| Crystal | Symmetry | Theory | Remark | Computed band gap [eV] |
|---|---|---|---|---|
| Ga3As2Sb | P31m | r2SCAN meta-GGA | doubtful: the gap is so narrow that the bands may be crossed or inverted | 0.10 |